With HSE, we obtain for ZrTi2Pt3Si3 (P3m1) (-2% biaxial strain in the (0001) plane) a lattice constant a of 4.104 Å, a lattice constant c of 10.46 Å, a density of 9.323 g/cm³, a mean distance to the nearest neighbour of 2.521 Å, a shortest distance from Ti to its first shell of neighbours of 2.500 Å and a longest distance from Ti to its first shell of neighbours of 2.529 Å.
With r²SCAN, we obtain for TiNbO4 (I-4m2) (+4.5% shear strain between [100] and [001]) a mean distance to the nearest neighbour of 1.972 Å, a shortest distance from O to its first shell of neighbours of 1.951 Å and a longest distance from O to its first shell of neighbours of 2.054 Å.
Calculations on Sc6UO12 (R-3) with PBEsol+U yield a volume of 11.7 Å³ per atom.
With MS1, we obtain for Au2CuAsO4 (P1) (remark: doubtful: the gap is so narrow that the bands may be crossed or inverted) a computed band gap of 0.11 eV.